{"compound": "vanadium tantalum titanium carbide V2TaTiC4", "space_group": "P2/m, No. 10", "system": "(1,1) superlattice", "method": "DFT-PBEsol", "remark": "doubtful: it includes the strain energy of another functional's geometry", "heat of formation [eV atom⁻¹]": -0.71}
{"compound": "C", "system": "ultrathin sheet, parallel-stacked bilayer, C on top of C", "method": "DFT (r2SCAN)", "remark": "doubtful", "E_vac − EF [eV]": 4.33}